{"formula": "Sn2TeSe", "sg": "Pmc2_1", "case": "on the lattice of Ge2TeSe", "xc": "rVV10", "mean nearest-neighbour distance [Å]": 2.838, "average distance from the Sn site to its 3 nearest neighbors [Å]": 2.893}
{"formula": "Li3Ni3AgO8", "sg": "R-3m", "case": "+3% biaxial strain in the (0001) plane, other dimensions held", "xc": "GGA-PBEsol", "mean nearest-neighbour distance [Å]": 1.974, "distance from nickel to the closest atom in its first coordination shell [Å]": 1.896, "longest Ni–X distance (X = first-shell neighbor) [Å]": 2.118}
{"formula": "Sc4GaN5", "sg": "C2/m", "case": "on the lattice of Sc4InN5", "xc": "GGA-PBEsol", "mean nearest-neighbour distance [Å]": 2.241, "average distance from the Ga site to its 6 nearest neighbors [Å]": 2.239}
{"formula": "potassium bismuthate", "sg": "Pm-3m", "case": "on the lattice of KNbO3", "xc": "GGA-PBE", "mean nearest-neighbour distance [Å]": 2.180, "average distance from the Bi site to its 6 nearest neighbors [Å]": 2.013}
{"formula": "ScCrH2", "sg": "Pmmm", "case": "+2% uniaxial strain along [001], other dimensions held", "xc": "GGA-PBEsol", "mean nearest-neighbour distance [Å]": 1.823, "distance from hydrogen to the closest atom in its first coordination shell [Å]": 1.765, "longest H–X distance (X = first-shell neighbor) [Å]": 1.996}
{"formula": "PbGeSSe", "sg": "P4/mmm", "case": "on the lattice of PbSnSSe", "xc": "GGA-PBE", "mean nearest-neighbour distance [Å]": 3.011, "average distance from the Ge site to its 6 nearest neighbors [Å]": 3.021}
{"formula": "Sc3In2N5", "sg": "I4/mmm", "case": "+1.5% biaxial strain in the (110) plane, other dimensions held", "xc": "GGA-PBEsol", "mean nearest-neighbour distance [Å]": 2.246, "distance from nitrogen to the closest atom in its first coordination shell [Å]": 2.209, "longest N–X distance (X = first-shell neighbor) [Å]": 2.396}
{"formula": "In2SeS", "case": "atomically thin sheet, -1% biaxial strain in its plane", "xc": "GGA-PBE", "mean nearest-neighbour distance [Å]": 2.601, "distance between the outermost atomic planes [Å]": 5.316, "distance from indium to the closest atom in its first coordination shell [Å]": 2.557, "longest In–X distance (X = first-shell neighbor) [Å]": 2.814}